PBEsol run on trigonal Ga₂Ru₂Ge in P-3m1 finished: volume = 15.3 Å^3/atom
r2SCAN run on tetragonal Si₅C in I-4m2, under an applied pressure of 10 GPa finished: (V − V_0)/V_0 = -7.114 %
PBEsol run on tetragonal AuRb₅I₄ in I4/mmm, under biaxial strain of +1.5% in the (001) plane finished: elastic strain energy = 1.828 meV/atom, average in-plane stress (σ_xx + σ_yy)/2 (tensile > 0) = 0.395 GPa
HSE06 run on trigonal Au₂MgBaSi₂ in P-3m1 finished: theoretical E_g = 0.00 eV
PET-MAD-S 1.6 (machine-learned potential) run on tetragonal ordered GaP₀.₄As₀.₂Sb₀.₄ in I-4m2 finished: softest optical mode frequency at q = 0 (negative if unstable) = 53.47 cm^-1
PBEsol run on hexagonal Ga₄ScLa in P6/mmm finished: N(E) within ~0.2 eV of E_F = 0.545 states/eV per atom, ħω_p (directional average) = 4.023 eV, ω_p (basal plane) = 4.183 eV, Drude plasma frequency for light polarized along c = 3.682 eV, direction-averaged resistivity scaling figure of merit (ρ_0λ) = 15.51 10⁻¹⁶ Ω m², in-plane ρ_0 × λ (⊥ c) = 15.13 10⁻¹⁶ Ω m²
r2SCAN run on FrLi3S2 in P-3m1 finished: electron band mass = 0.41 m_e
PBEsol run on monoclinic SrBa₅Se₂Te₄ in C2/m finished: volume = 38.7 Å^3/atom